First-principles data

Q: What does evGW0 from r²SCAN give for Mo2SiS6 (Cmm2)?
A: The minimum direct band gap (evGW0) is 2.44 eV.

Q: What does evGW0 from r²SCAN give for Sr4SnN4 (P-1)?
A: The minimum direct band gap (evGW0) is 1.93 eV.